DFT results

With HSE06+D3(BJ), we obtain for Ca2CrO3I (P4/nmm) (lattice parameters set to Ca2CrO3Br values) an electron effective mass m* of 1.55 m_0.
With r2SCAN, we obtain for Ba4CuAuSb2 (P4/mmm) (lattice parameters set to Ba4CuAuAs2 values) an electron effective mass m* of 0.18 m_0.